germanium atom replacing sulfur in a free-standing 2H-WS₂ monolayer
functional: rev-vdW-DF2
remark: not checked against measurements
formation energy when neutral (from diamond-structure Ge and α-S): 3.50 eV

Cd on W's site in free-standing monolayer 2H-WSe2
functional: rev-vdW-DF2
remark: a lower bound, as the guest's own compounds aren't counted; not checked against measurements
neutral defect formation energy under W-rich conditions, with μ_Cd referenced to hcp Cd: 4.56 eV
neutral defect formation energy under Se-rich conditions, with μ_Cd referenced to hcp Cd: 3.08 eV

Cu on Mo's site in free-standing monolayer 2H-MoS2
functional: r2SCAN+rVV10
remark: not checked against measurements
E_form (neutral, vs. fcc Cu and bcc Mo): 6.02 eV

N on an outer site of S in free-standing monolayer TiS3
functional: HSE06
remark: not checked against measurements
formation energy of the neutral defect, referenced to N₂ gas and α-S: 1.98 eV

V substituting for Mo in a free-standing 2H-MoSe₂ monolayer
functional: r2SCAN+rVV10
remark: a lower bound, as the guest's own compounds aren't counted; not checked against measurements
E_f (q = 0, Mo-rich, μ_V = μ(bcc V)): 0.16 eV
E_f (q = 0, Se-rich, μ_V = μ(bcc V)): -1.88 eV

Nb_Mo–H_ad defect pair in a free-standing trigonal-prismatic (2H) MoTe₂ monolayer
functional: rev-vdW-DF2
remark: the same atoms are lower as another defect; not checked against measurements
formation energy when neutral (from bcc Nb, H2 gas and bcc Mo): 0.03 eV

OH on the nitrogen site in freestanding monolayer h-BN
functional: rev-vdW-DF2
remark: a lower bound, as the guest's own compounds aren't counted; not checked against measurements
neutral formation energy, B-rich, with O from O₂ gas and H from H₂ gas: -3.18 eV
neutral formation energy, N-rich, with O from O₂ gas and H from H₂ gas: -0.63 eV